DFT results

Task: estimate the DD-RSH-CAM result for a P dopant on a Hf site (P_{Hf}) in HZO (HfZrO4) (P2_1, #4) (an ordered alloy) (remark: this method missed its lab check).
Answer: highest stable charge 1 e and lowest stable charge -1 e

Task: estimate the DD-RSH-CAM result for interstitial Cl in zinc-blende ZnSe (F-43m) (remark: a lower state may be missing; this method missed its lab check).
Answer: highest stable charge 1 e and lowest stable charge -1 e

Q: What does HSE06 give for Mn substitutional at the Zr site of freestanding single-layer 1T-ZrS2?
A: The highest stable charge is 2 e and the lowest stable charge is -2 e.

Q: What does HSE06 give for Mg in an interstitial position (Mg_{i}) in 2H-tungsten diselenide (remark: a further charge may be stable; a lower state may be missing; this method missed its lab check)?
A: The highest stable charge is 2 e and the lowest stable charge is 0.00 e.